Computed values

formula & symmetry & case & functional & remark & result \\
\hline
monoclinic CuFe$_3$O$_6$ & Pc & - & r2SCANh & - & band gap by r2SCANh 1.55 eV; excess of the least direct gap over the band gap by r2SCANh 0.03 eV \\
NaLaO2 & R-3m & - & r²SCAN & - & calculated least direct gap 2.56 eV \\
rhombohedral LiMgF$_3$ & R3c & - & r²SCAN & - & bulk modulus 83 GPa \\
monoclinic Ca$_2$La$_2$InI$_5$ & C2/m & - & optB86b-vdW & the crystal is unstable & energy to give off solid I 1.30 eV per I atom \\
monoclinic Hg$_2$FeWO$_6$ & C2/m & - & r2SCAN+U & - & calculated band gap 2.4 eV \\
Y3BiTe3 & R3m & - & PBE & - & volume 35 Å³ per atom \\
monoclinic ThTi$_2$N$_4$ & Pm & - & r²SCAN & - & formation energy -1.6 eV per atom \\
monoclinic Be$_2$AsI & C2/m & - & r2SCAN+rVV10 & - & density 4.06 g/cm³; cohesive energy 3.35 eV/atom \\
Cs3TlF6 & Fm-3m & - & HSE06 & - & calculated band gap 5.6 eV \\
PtSeS & P3m1 & - & r2SCAN+D4 & - & formation energy -0.4 eV per atom \\
rhombohedral La$_2$NiFeO$_6$ & R$\bar{3}$ & - & r2SCAN+U & - & volume 12 Å³ per atom \\
Ce2RhPt4Si3 & Ibam & - & r²SCAN & - & largest atomic moment 0.87 μB; magnetisation 0.00 T; size of the spin polarisation at Fermi level 0.0 %; lead of parallel spins over the best other order -5 meV per magnetic atom \\
monoclinic Ca2TiReO6 & P2_1/c & - & r2SCAN+U & - & density 5.94 g/cm³ \\
YVI6 & R3 & - & r2SCAN+rVV10 & - & density 4.87 g/cm³; energy above competing phases 22 meV/atom; cohesive energy 3.39 eV/atom \\
Sr2BN2(N3) & P-6m2 & start: HSE06 & G0W0 from HSE06 & - & least direct gap by G0W0 from HSE06 4.86 eV; excess of the least direct gap over the band gap by G0W0 from HSE06 0.34 eV \\
orthorhombic KV$_2$O$_4$ & Pmmn & - & r2SCANh & - & largest atomic moment 1.41 μB; magnetisation 0.37 T; lead of parallel spins over the best other order 0.0 meV per magnetic atom \\
monoclinic UNbO$_4$(OH)$_2$ & Pc & - & r2SCAN+rVV10 & - & largest atomic moment 0.86 μB; magnetisation 0.00 T; lead of parallel spins over the best other order -1 meV per magnetic atom \\
WFeAl4 & F222 & transition: Curie & PBE linear response, Monte Carlo & - & Curie temperature by linear response 779 K \\
hexagonal CaMgSi & P$\bar{6}$2m & without spin polarization & r²SCAN & - & density 2.26 g/cm³; cohesive energy 3.31 eV/atom \\
rhombohedral Zr$_2$Nb$_4$Al$_4$C$_9$ & R$\bar{3}$m & - & r²SCAN & - & magnetic moment 0.0 μB per atom \\
tetragonal La$_2$Th$_4$Pb$_2$C & I4/mmm & - & r2SCAN+rVV10 & - & volume 29 Å³ per atom \\
rhombohedral KTl$_2$Au$_3$Te$_3$ & R$\bar{3}$c & - & r²SCAN & - & formation energy -0.4 eV per atom \\
HgPd2Te3 & P-3m1 & - & r²SCAN & - & calculated band gap 0.0 eV \\
tetragonal CrIrO$_4$ & P$\bar{4}$2$_1$m & - & PBE & - & shear modulus 108 GPa; Young's modulus 282 GPa \\